First-principles data

| Compound | Space group | Theory | Result |
|---|---|---|---|
| Rh4PtIn5 | P4/mmm, no. 123 | r²SCAN | stiffness matrix element C11 217 GPa; stiffness matrix element C12 131 GPa; stiffness matrix element C13 161 GPa; stiffness matrix element C33 188 GPa; stiffness matrix element C44 77.9 GPa; stiffness matrix element C66 72.4 GPa |
| LaGaTe2 | P21/m | r²SCAN+rVV10 | m*_DOS (electrons) 1.0 m_e; N_c at 300 K 2.5e+19 cm^-3; CB1–CB2 separation 0.30 eV; hole effective mass 0.33 m_e; hole density-of-states effective mass 0.62 m_e; N_V (300 K) 1.2e+19 cm^-3 |
| Y3RuAg2 | P4/mmm, no. 123 | r²SCAN | Y 4d orbital occupancy per atom 2.1; yttrium 4d band centre (filled states only, Fermi level at zero) -1.94 eV; Ru 4d orbital occupancy per atom 7.5; ruthenium 4d band centre (filled states only, Fermi level at zero) -1.83 eV; Ag 4d orbital occupancy per atom 9.7; silver 4d band centre (filled states only, Fermi level at zero) -5.31 eV |
| Ti2(PO4)2(SO4) | Cc | r²SCAN | S–O nearest-neighbor distance 1.46 Å; P–O nearest-neighbor distance 1.52 Å; Ti–O nearest-neighbor distance 1.85 Å |